Simulation summary

Calculations on CH3C(CH)CH3* dissociation to CH3C(C)CH3* + H* at the (10-11) surface of ruthenium with r²SCAN+rVV10//rev-vdW-DF2 (remark: the same calculation in rev-vdW-DF2 missed its lab check) yield an activation energy from the adsorbed reactant of 0.16 eV.
With r²SCAN+rVV10//rev-vdW-DF2, we obtain for SiH2OC(CH3)(CHC(CH3)(O))* → acac* + SiH2* on the Si-terminated CoSi2(111) surface (acac: acetylacetonate) (remark: the same calculation in rev-vdW-DF2 missed its lab check) an activation energy from the adsorbed reactant of 1.02 eV.
With r²SCAN+rVV10//rev-vdW-DF2, we obtain for the reaction Rh(hfac)(CO)2* → Rh(hfac)(CO)* + CO* on Rh(111) (hfac: hexafluoroacetylacetonate) (remark: the same calculation in rev-vdW-DF2 missed its lab check; the slab's lower magnetic state isn't used) an activation energy from the adsorbed reactant of 0.44 eV and a TS energy vs. gas-phase reactant of -3.82 eV.
Calculations on the elementary step AlH(CH3)2I* + * → AlH(CH3)I* + CH3* on Al-terminated Al3Ti(110) with optB88-vdW//rev-vdW-DF2 (remark: the same calculation in rev-vdW-DF2 missed its lab check; a bond is so stretched that an adsorbate may be little more than its pieces; only an estimate, as no saddle converged) yield an activation energy from the adsorbed reactant of 0.26 eV.
With optB88-vdW//rev-vdW-DF2, we obtain for the AlH(CH3)2Br* → AlH(CH3)2* + Br* step on the Al-terminated γ-TiAl(110) slab (remark: the same calculation in rev-vdW-DF2 missed its lab check; a bond is so stretched that an adsorbate may be little more than its pieces; the barrier may be far too high, as the path may not begin at the reactant's lowest pose; an earlier saddle may be higher) an activation energy from the adsorbed reactant of 0.37 eV.
With r²SCAN+rVV10//rev-vdW-DF2, we obtain for the elementary step *Al(N(CH3)2)2F → *Al(N(CH3)2)F + *N(CH3)2 over the Al–Co-terminated CoAl (110) facet (remark: the same calculation in rev-vdW-DF2 missed its lab check; the barrier may be far too high, as the path may not begin at the reactant's lowest pose; the slab's lower magnetic state isn't used) an activation energy from the adsorbed reactant of 0.24 eV and a TS energy vs. gas-phase reactant of -2.46 eV.
With optB88-vdW//rev-vdW-DF2, we obtain for the elementary step CH3NH* + * → CH3* + NH* on Si-terminated NiSi2(111) (remark: the same calculation in rev-vdW-DF2 missed its lab check) an activation energy from the adsorbed reactant of 2.57 eV.
Calculations on SiH2F* dissociation to SiH2* + F* at the (211) surface of iridium with r²SCAN+rVV10//rev-vdW-DF2 (remark: the same calculation in rev-vdW-DF2 missed its lab check; a pose with a barely broken bond is lower) yield an activation energy from the adsorbed reactant of 0.86 eV.
With optB88-vdW//rev-vdW-DF2, we obtain for the reaction Ru(dmbd)(CO)3* → Ru(dmbd)(CO)2* + CO* on Al-terminated RuAl(100) (dmbd: 2,3-dimethylbutadiene) (remark: the same calculation in rev-vdW-DF2 missed its lab check) an activation energy from the adsorbed reactant of 0.74 eV and a TS energy vs. gas-phase reactant of -0.70 eV.
Calculations on CCCHCHCC* → CCHCHCC* + C* on Mo(111) with r²SCAN+rVV10//rev-vdW-DF2 (remark: the same calculation in rev-vdW-DF2 missed its lab check) yield an activation energy from the adsorbed reactant of 1.19 eV.
Calculations on the surface reaction cyclo[C(CH2CH3)(SiI2)CHCHCHCH](ads) → EtCp(ads) + SiI2(ads) on NiSi(111) with mixed Ni/Si termination with r²SCAN+rVV10//rev-vdW-DF2 (remark: the same calculation in rev-vdW-DF2 missed its lab check) yield an activation energy from the adsorbed reactant of 0.61 eV.
Calculations on decomposition of adsorbed Si(CH3)3 to adsorbed Si(CH3)2 and adsorbed CH3 on the Ni(111) surface with RPBE//rev-vdW-DF2 yield an activation energy from the adsorbed reactant of 0.49 eV.
Calculations on decomposition of adsorbed SiH2(CH3)2 to adsorbed SiH2CH3 and adsorbed CH3 on the Co(0001) surface with rev-vdW-DF2 (remark: this method missed its lab check; the path may rise further; it probably has a faster way to split; only an estimate, as no saddle converged; further bonds break past the saddle) yield an activation energy from the adsorbed reactant of 0.08 eV and a TS energy vs. gas-phase reactant of -0.22 eV.
With rev-vdW-DF2, we obtain for the cleavage of adsorbed CH3CHCH2 into adsorbed CH3CHCH and one H adatom on the Si-terminated (021) face of TiSi2 in the C49 structure (lattice constants ordered a < c < b) (remark: this method missed its lab check; the barrier may be too low, as DFT didn't follow the whole path) an activation energy from the adsorbed reactant of 0.85 eV and a TS energy vs. gas-phase reactant of -0.27 eV.
With optB88-vdW//rev-vdW-DF2, we obtain for the reaction AlH2(N(CH3)3)* → AlH(N(CH3)3)* + H* on W(110) (remark: the same calculation in rev-vdW-DF2 missed its lab check) an activation energy from the adsorbed reactant of 0.15 eV.
With RPBE//rev-vdW-DF2, we obtain for the elementary step Al(CH3)2BrCl* → Al(CH3)2Br* + Cl* at the Al/Sc-terminated (111) surface of Al3Sc an activation energy from the adsorbed reactant of 0.24 eV.
With RPBE//rev-vdW-DF2, we obtain for bond scission in Mo(NH)F3* to give MoF3* and NH* on a β-Mo2N(001) slab terminated by Mo and N atoms an activation energy from the adsorbed reactant of 1.74 eV.
With r²SCAN+rVV10//rev-vdW-DF2, we obtain for the reaction TiCp(NH)Cl3* → TiCp(NH)Cl2* + Cl* on N/Ti-terminated TiN(100) (remark: the same calculation in rev-vdW-DF2 missed its lab check) an activation energy from the adsorbed reactant of 0.55 eV.
With optB88-vdW//rev-vdW-DF2, we obtain for SiFI2* -> SiI2* + F* on δ-Ni2Si(100) with Ni termination, in the b < a < c setting (remark: the same calculation in rev-vdW-DF2 missed its lab check) an activation energy from the adsorbed reactant of 1.51 eV.
Calculations on H2O(ads) → OH(ads) + H(ads) on Si-terminated IrSi(011) (axes b < a < c) with RPBE//rev-vdW-DF2 yield an activation energy from the adsorbed reactant of 0.28 eV and a TS energy vs. gas-phase reactant of -0.05 eV.
Calculations on the decomposition of adsorbed PF3 to adsorbed PF2 and adsorbed F on the silicon-terminated (10-11) face of hexagonal MoSi2 with r²SCAN+rVV10//rev-vdW-DF2 (remark: the same calculation in rev-vdW-DF2 missed its lab check) yield an activation energy from the adsorbed reactant of 0.48 eV and a TS energy vs. gas-phase reactant of -0.89 eV.
Calculations on cyclo[CH(SiCl)CHCHCHCH]* → cyclo[CH(Si)CHCHCHCH]* + Cl* on Co/Si-terminated CoSi(100) with optB88-vdW//rev-vdW-DF2 (remark: the same calculation in rev-vdW-DF2 missed its lab check; the saddle has no imaginary mode on a rigid slab; the saddle is mainly another motion than the bond's breaking) yield an activation energy from the adsorbed reactant of 0.47 eV.
Calculations on the reaction SiH3SiH2* → SiH3* + SiH2* on Si-terminated ZrSi2(021) (axes c < a < b) with RPBE//rev-vdW-DF2 yield an activation energy from the adsorbed reactant of 0.51 eV.
With RPBE//rev-vdW-DF2, we obtain for N atom transfer from adsorbed HCN to the Si-terminated Mo5Si3(110) surface, leaving CH* an activation energy from the adsorbed reactant of 0.88 eV and a TS energy vs. gas-phase reactant of 0.02 eV.
Calculations on the dissociation of adsorbed CHNH2 into adsorbed CNH2 and adsorbed H on the Ru/Si-terminated (110) surface of CsCl-type RuSi with rev-vdW-DF2 (remark: this method missed its lab check) yield an activation energy from the adsorbed reactant of 0.45 eV.
Calculations on the reaction Al(CH3)2Cl* → Al(CH3)Cl* + CH3* on Al-terminated θ-CuAl2(001) precovered with 15.7 Al per nm² (lateral cell area: 1.46 nm²) with r²SCAN+rVV10//rev-vdW-DF2 (remark: the same calculation in rev-vdW-DF2 missed its lab check on clean surfaces' barriers) yield an activation energy from the adsorbed reactant of 0.14 eV, a TS energy vs. gas-phase reactant of -1.20 eV and a ΔΔE_TS (covered − clean, each vs. gas phase) of -0.06 eV.
With rev-vdW-DF2, we obtain for the elementary step Rh(C2H5)(CO)2* → Rh(C2H4)(CO)2* + H* at the Al/Rh-terminated (110) surface of RhAl (remark: this method missed its lab check; the barrier may be too low, as DFT didn't follow the whole path) an activation energy from the adsorbed reactant of 0.38 eV.
With rev-vdW-DF2, we obtain for the reaction CC(O)O* → CCO* + O* on Cu(111) (remark: this method missed its lab check) an activation energy from the adsorbed reactant of 0.33 eV.
With optB88-vdW//rev-vdW-DF2, we obtain for cyclo[CH(SiCl3)CHCHCHCH]* ⟶ (Cp)* + SiCl3* on Mo3Si(110) with Si termination (remark: the same calculation in rev-vdW-DF2 missed its lab check) an activation energy from the adsorbed reactant of 0.50 eV and a TS energy vs. gas-phase reactant of -0.39 eV.
With optB88-vdW//rev-vdW-DF2, we obtain for the reaction SiCl3OCH3* → CH3O* + SiCl3* on Si-terminated NbSi2(10-12) (remark: the same calculation in rev-vdW-DF2 missed its lab check; DFT didn't follow the whole path) an activation energy from the adsorbed reactant of 0.47 eV and a TS energy vs. gas-phase reactant of -0.16 eV.
With r²SCAN+rVV10//rev-vdW-DF2, we obtain for the elementary step Hf(NH2)* → Hf(NH)* + H* at the Hf/N-terminated (100) surface of HfN (remark: the same calculation in rev-vdW-DF2 missed its lab check; the program warned about an electronic state; the barrier may be too low, as DFT didn't follow the whole path) an activation energy from the adsorbed reactant of 0.79 eV.
Calculations on the reaction SiH3N(CH3)2* → SiH2N(CH3)2* + H* on Si-terminated PtSi(011) (axes b < a < c) with rev-vdW-DF2 (remark: this method missed its lab check; DFT didn't follow the whole path) yield an activation energy from the adsorbed reactant of 0.34 eV and a TS energy vs. gas-phase reactant of -1.05 eV.